First-principles data

Formula	Space group	Method	Result
tetragonal SrBiS2F	P4/nmm	r²SCAN+rVV10	Bader volume averaged over Sr sites 17.0 Å^3; Bader volume averaged over Bi sites 23.0 Å^3; Bader volume averaged over S sites 29.8 Å^3; Bader volume averaged over F sites 13.3 Å^3
Ag2MnPuO6	P-1	r²SCAN+U	Bader volume averaged over Ag sites 16.5 Å^3; Bader volume averaged over Mn sites 7.7 Å^3; Bader volume averaged over Pu sites 13.0 Å^3; Bader volume averaged over O sites 11.6 Å^3